Computed values

[HSE06 ΔSCF on r2SCAN+rVV10 geometries] HfO2(-111) (monoclinic, hydroxylated, 2.3 terminal OH nm⁻² + 2.3 bridging OH nm⁻²), Ru atom (in C5H5Ru; bonded to 5 C, and to 3 O and Hf of the surface) of the adsorbed product of the step O-H* + RuCp2 → O-Ru(C5H5)* + CpH, adsorption density 0.76 nm⁻² (remark: its lab check passed, but had no case like this; its calibration, in a metal, may not carry over; the product may have lower forms; less sure for a transition metal in a compound): Ru 3d5/2 core ionization energy (relative to the vacuum level of the surface with no adsorbate, calibrated using one experimental peak) = 286.04 eV
[RPBE ΔSCF on r2SCAN+rVV10 geometries] bare Ru(0001), surface Ru atom (bonded to 9 Ru, and to 2 C of the adsorbate; level with the adsorbate-free surface's top heavy atom; one of 2 alike) beside intact adsorbed Ru(EtCp)2, coverage 0.99 per nm² (remark: its lab check passed, but had no case like this; at best metastable, as a reacted form is lower): binding energy E_b of the ruthenium 3d5/2 level with respect to the Fermi energy after calibration to one experimental line = 279.72 eV, E_B(Ru 3d5/2) − E_B(substrate Ru 3d5/2) = -0.28 eV
[r2SCAN ΔSCF on r2SCAN+rVV10 geometries] clean RuAl(110), surface Ru atom (bonded to H, 6 Al and 4 Ru, and to Ge of the adsorbate; 0.1 Å above the adsorbate-free surface's top heavy atom; one of 2 alike) beside reacted GeH4 (split into GeH2 (on Ru) and 2 × H (on Ru)), adsorption density 1.00 nm⁻² (remark: its lab check passed, but had no case like this; its calibration, in a metal, may not carry over; other products may be lower): binding energy E_b of the ruthenium 3d5/2 level with respect to the Fermi energy after calibration to one experimental line = 278.89 eV
[PBEsol ΔSCF on r2SCAN+rVV10 geometries] OH-terminated α-cristobalite SiO2(101) bearing 4.9 single Si–OH groups per square nanometer, Ru atom (in C5H5Ru; bonded to 5 C, and to 2 O of the surface) of the adsorbed product of the step O-H* + RuCp2 → O-Ru(C5H5)* + CpH, adsorption density 0.61 nm⁻² (remark: its lab check passed, but had no case like this; its calibration, in a metal, may not carry over; the product may have lower forms; less sure for a transition metal in a compound): Ru 3d5/2 core ionization energy (relative to the vacuum level of the surface with no adsorbate, calibrated using one experimental peak) = 286.29 eV
[r2SCAN ΔSCF on r2SCAN+rVV10 geometries] O-covered Mo(110) (0.50 ML, threefold sites, 2×1), Ru atom (bonded to 8 C) of intact adsorbed RuCpEt(CO)2, adsorption density 0.89 nm⁻² (remark: its lab check passed, but had no case like this; its calibration, in a metal, may not carry over; less sure for a transition metal in a compound): binding energy E_b of the ruthenium 3d5/2 level with respect to the Fermi energy after calibration to one experimental line = 280.61 eV
[PBEsol ΔSCF on r2SCAN+rVV10 geometries] clean (110) surface of tungsten, Ru atom (in C8H10O2Ru; bonded to 6 C, and to 2 W of the surface) of reacted tricarbonyl(2,3-dimethylbutadiene)ruthenium (split into C8H10O2Ru (on W) and CO (on W)), adsorption density 0.88 nm⁻² (remark: its lab check passed, but had no case like this; its calibration, in a metal, may not carry over; other products may be lower; less sure for a transition metal in a compound): binding energy E_b of the ruthenium 3d5/2 level with respect to the Fermi energy after calibration to one experimental line = 280.30 eV
[r2SCAN ΔSCF on r2SCAN+rVV10 geometries] bare Al(111), Ru atom (in C8H10O2Ru; bonded to 6 C, and to 3 Al of the surface) of the adsorbed product of the step Ru(dmbd)(CO)3 → Ru(dmbd)(CO)2* + CO* (dmbd = 2,3-dimethylbutadiene), coverage 0.91 per nm² (remark: its lab check passed, but had no case like this; its calibration, in a metal, may not carry over; the product may have lower forms; less sure for a transition metal in a compound): binding energy E_b of the ruthenium 3d5/2 level with respect to the Fermi energy after calibration to one experimental line = 281.11 eV
[r2SCAN ΔSCF on r2SCAN+rVV10 geometries] bare α-Al2O3(0001), Ru atom (bonded to 10 C, and to Al of the surface) of intact adsorbed RuCp2, coverage 0.73 per nm² (remark: its lab check passed, but had no case like this; its calibration, in a metal, may not carry over; less sure for a transition metal in a compound): Ru 3d5/2 core ionization energy (relative to the vacuum level of the surface with no adsorbate, calibrated using one experimental peak) = 286.30 eV